At the kinetic Monte Carlo on the mean of r²SCAN and BEEF-vdW level, the oxygen adlayer formed by exposing Ru(0001) to 3 langmuirs of O2 at 350 K shows a surface coverage of O atoms of 0.28 ML.